DFT results

Crystal  Space group  Method  Electrical resistivity of a square nanowire 8 nm wide at room temperature (r2SCAN) [μΩ cm]
V2InC  P63/mmc  r2SCAN meta-GGA  35.6
monoclinic NiPdSi2  P2_1/m, monoclinic  r2SCAN meta-GGA  23.1
LaNi2Si  R-3m  r2SCAN meta-GGA  20.5
cubic Sc3GaN  Pm-3m, cubic  r2SCAN meta-GGA  49.4
trigonal Ni2ZnGe2  P-3m1, trigonal  r2SCAN meta-GGA  21.7
orthorhombic ZrWSi  Pnma, orthorhombic  r2SCAN meta-GGA  43.7
rhombohedral CoNiSi4  R-3m, rhombohedral  r2SCAN meta-GGA  19.8